First-principles data

crystal & space group & case & theory & remark & result & experiment \\
\hline
anatase-type ZrO2 & I41/amd & - & PBEsol & - & frequency of the lowest Γ-point optical mode (negative values denote imaginary frequencies) 123.1 1/cm; average electronic part of the relative permittivity 4.476; static refractive index n(0) averaged over directions 2.116; optical birefringence (extraordinary minus ordinary) -0.048 & ZrO2 (baddeleyite, P21/c): size of the birefringence 0.07 (single crystal, at 589 nm); ZrO2 (cubic, Fm-3m): refractive index 2.16; ZrO2 (phase not stated): electronic permittivity 4.8 (refractive index squared) \\
Sc3Ti5C8 & R-3m & - & PET-OMat-S (machine-learned potential) & - & frequency of the lowest Γ-point optical mode (negative values denote imaginary frequencies) 219.2 1/cm & - \\
Ga7P2As3Sb2 & R3m, no. 160 & - & PET-MAD-S 1.6+D3(BJ) (machine-learned potential) & - & frequency of the lowest Γ-point optical mode (negative values denote imaginary frequencies) 32.85 1/cm & - \\
NbTa3Cs4O12 & Im-3m, no. 229 & - & SevenNet-0 (machine-learned potential) & - & frequency of the lowest Γ-point optical mode (negative values denote imaginary frequencies) -269.8 1/cm & - \\
ordered AlTe0.5Se0.5 & P-6m2, no. 187 & - & HSE06+D3 & - & frequency of the lowest Γ-point optical mode (negative values denote imaginary frequencies) 13.41 1/cm & - \\
ordered Mg0.25Zn0.75Ni & P4/mmm, no. 123 & - & PBEsol & - & frequency of the lowest Γ-point optical mode (negative values denote imaginary frequencies) 132.0 1/cm & - \\
C17H13F3O5S & P-1 & at 1 GPa & rVV10 & - & frequency of the lowest Γ-point optical mode (negative values denote imaginary frequencies) 31.09 1/cm & - \\
W2TaC & Cmmm, no. 65 & - & r²SCAN & - & frequency of the lowest Γ-point optical mode (negative values denote imaginary frequencies) 92.13 1/cm & - \\
C2H14F4O5SeZr & P-1, no. 2 & - & SevenNet-0+D3(BJ) (machine-learned potential) & - & frequency of the lowest Γ-point optical mode (negative values denote imaginary frequencies) 37.14 1/cm & - \\
Cu11Ir & P-62m, no. 189 & - & SevenNet-l3i5 (machine-learned potential) & - & frequency of the lowest Γ-point optical mode (negative values denote imaginary frequencies) 64.30 1/cm & - \\
SrTlO6Cl & P312 & - & MACE-MPA-0 (machine-learned potential) & - & frequency of the lowest Γ-point optical mode (negative values denote imaginary frequencies) -81.16 1/cm & - \\
SnCu2Pd2 & C2/m, no. 12 & - & PET-OMat-S (machine-learned potential) & - & frequency of the lowest Γ-point optical mode (negative values denote imaginary frequencies) 94.40 1/cm & - \\
SnCr2C & R3m, no. 160 & - & MACE-MPA-0 (machine-learned potential) & - & frequency of the lowest Γ-point optical mode (negative values denote imaginary frequencies) 36.17 1/cm & - \\
SnAlLiSc & Pmmm, no. 47 & - & HSE06 & - & frequency of the lowest Γ-point optical mode (negative values denote imaginary frequencies) 138.9 1/cm & - \\
Cd4S2SeTe & P3m1, no. 156 & -3% uniaxial strain along [0001], other dimensions held & Stillinger-Weber (force field) & - & frequency of the lowest Γ-point optical mode (negative values denote imaginary frequencies) 48.68 1/cm & - \\
InAl3Ba2O8 & P3, no. 143 & - & MACE-MPA-0 (machine-learned potential) & - & frequency of the lowest Γ-point optical mode (negative values denote imaginary frequencies) -65.60 1/cm & - \\
BaCd2P2 & P-3m1 & +1.5% biaxial strain in the (11-20) plane & PBEsol & - & frequency of the lowest Γ-point optical mode (negative values denote imaginary frequencies) 65.01 1/cm & - \\
AgCu2La8 & C2/m, no. 12 & - & PET-MAD-S 1.6 (machine-learned potential) & - & frequency of the lowest Γ-point optical mode (negative values denote imaginary frequencies) -26.49 1/cm & - \\
AgAl2S4 & P-42m & - & HSE06 & - & frequency of the lowest Γ-point optical mode (negative values denote imaginary frequencies) 67.03 1/cm & - \\
ZnCd5SSe5 & P3m1, no. 156 & - & SevenNet-0 (machine-learned potential) & - & frequency of the lowest Γ-point optical mode (negative values denote imaginary frequencies) 21.33 1/cm & - \\
Ti2MnIr2PdGa2 & P-4m2 & - & PET-OMat-S (machine-learned potential) & - & frequency of the lowest Γ-point optical mode (negative values denote imaginary frequencies) 106.0 1/cm & - \\
C2H5Cl & P21/c & at 1 GPa & rVV10 & - & frequency of the lowest Γ-point optical mode (negative values denote imaginary frequencies) 37.76 1/cm & - \\
SnIn2ZnN4 & Pm, no. 6 & - & PBEsol & - & frequency of the lowest Γ-point optical mode (negative values denote imaginary frequencies) 80.47 1/cm & - \\
In3Au4La & P4/mmm, no. 123 & - & PBEsol & - & frequency of the lowest Γ-point optical mode (negative values denote imaginary frequencies) -46.38 1/cm & - \\
V2CuSe4 & C2/m, no. 12 & - & PET-OMat-S (machine-learned potential) & - & frequency of the lowest Γ-point optical mode (negative values denote imaginary frequencies) 70.34 1/cm & - \\
PbSr4O5 & I4, no. 79 & - & SevenNet-0 (machine-learned potential) & - & frequency of the lowest Γ-point optical mode (negative values denote imaginary frequencies) 48.28 1/cm & - \\
ordered Ba0.5Sr0.5In & R3m, no. 160 & - & MACE-MPA-0 (machine-learned potential) & - & frequency of the lowest Γ-point optical mode (negative values denote imaginary frequencies) 70.57 1/cm & - \\
Pt4Cd3Al & I4/mmm & - & HSE06 & - & frequency of the lowest Γ-point optical mode (negative values denote imaginary frequencies) 65.64 1/cm & - \\
TlAuSc2 & P4/mmm, no. 123 & - & PBEsol & - & frequency of the lowest Γ-point optical mode (negative values denote imaginary frequencies) 57.55 1/cm & - \\
CuCo2Zr2 & Immm, no. 71 & - & EAM (force field) & doubtful: it relaxed to a cell whose proportions differ from the given one's by over 8% & frequency of the lowest Γ-point optical mode (negative values denote imaginary frequencies) 55.98 1/cm & - \\
Ir5Ni & Cmmm & - & PBEsol & - & frequency of the lowest Γ-point optical mode (negative values denote imaginary frequencies) 113.5 1/cm & - \\
Pt2ZnGe2 & P-3m1 & - & r²SCAN & - & frequency of the lowest Γ-point optical mode (negative values denote imaginary frequencies) 22.88 1/cm & - \\